When orthorhombic In2Ga2P3As (Cmm2) is calculated with DFT (PBEsol), the volume is 23.3 Å³ per atom.

We ran vdW-DF3-opt2 on monoclinic SbTeBr (P21/m) and found that its volume is 33.8 Å³ per atom.

When IrPtRh2 (P2/m) is calculated with RPA@r2SCAN, the energy of mixing from IrRh and PtRh in the R-3m structure is 32.74 meV/atom.

We ran DFT (PBEsol) on orthorhombic Li2Na2HfTe4 (C222) and found that its formation energy is -0.67 eV per atom.

When CdHg4STe4 (Imm2) is calculated with PET-OMat-S (machine-learned potential), the formation energy is -0.22 eV per atom.

We ran DFT (PBEsol) on orthorhombic BeZn4SeTe4 (Imm2) and found that its mean electron effective mass is 0.12 electron masses.

When orthorhombic Ta3NbRu2 (Amm2) is calculated with rev-vdW-DF2 (remark: doubtful: it includes the strain energy of another functional's geometry), the energy of mixing from Ta2Ru and Nb2Ru in the I4/mmm structure is -2.158 meV/atom.

We ran vdW-DF2 on monoclinic Mg3Zn3S2Se4 (Cm) (remark: doubtful) and found that its hole mass (harmonic mean over directions) is 0.393 m_e.

We ran r2SCANh on zincblende SiGe (+2.4% shear deformation between [001] and [110]) and found that its calculated smallest direct gap is 2.533 eV, its energy relative to the unstrained cell is 2.998 meV/atom and its shear stress is 1.893 GPa.

When KNa2CdH5 (Immm) is calculated with PBE0-1/3, the calculated smallest direct gap is 4.221 eV.

We ran HSE06 hybrid DFT on rhombohedral SrAl2Zn2Ga2 (R-3m) (using the SrMg2Zn2Ga2 cell parameters) and found that its calculated band gap is 0.00 eV.

When rhombohedral CsK2BiF6 (R3) is calculated with r2SCAN+D3(BJ)-ATM, the highest zone-centre vibration of the computed cell is 442.1 cm⁻¹.